First-principles data

Er2SiBr2 (P-3m1) by r²SCAN+rVV10 → volume 27.6 Å3/atom
Ti2NbC3 (Pnma), dilute B solute by r2SCAN → ΔH_sol(B on C site) -0.15 eV, heat of solution of boron on the carbon sublattice at the solubility limit 0.88 eV, volume change per B atom substituting for C 2.1 Å³
(001)-oriented ThMo2Ge2C surface (P4/mbm) by r²SCAN+rVV10 → vacuum work function 3.07 eV
Hf-Mn-Ga-Sn compound HfMn6Ga2Sn4 (P6/mmm) by r2SCAN → volume 17.8 Å3/atom
MoO(SO4) (P4/n) by HSE06 → theoretical bandgap energy 0.00 eV
BaBi2O4 (C2/m), Y on Ba's site by a hydrogen-like model (on r²SCAN+rVV10's band mass) (remark: a hydrogen-like estimate) → donor level below the CBM (HSE06) 0.03 eV, deepest defect level from the nearest band edge (HSE06) 0.03 eV
SiNF (Pmn21), (010) surface by r²SCAN+rVV10 → electron affinity Eea calculated with a semilocal XC functional 2.57 eV, depth of the valence band maximum below the vacuum level in semilocal DFT 8.49 eV
zirconium zinc silicide (Zr4ZnSi) (P4/mcc), (101) face by r2SCAN → vacuum work function 3.49 eV
(111)-oriented ErZnAsSe surface (P4/nmm) by r2SCAN → vacuum work function 4.84 eV
(100)-oriented rock-salt holmium monotelluride surface (Fm-3m) by r²SCAN+rVV10 → surface energy 0.47 J/m2
Ag16Sn7TaTe8S16 (P1), (100) surface by r²SCAN+rVV10 → surface energy 0.40 J/m2
BiGeTe3 (P-31m) by HSE06 → volume 36.5 Å3/atom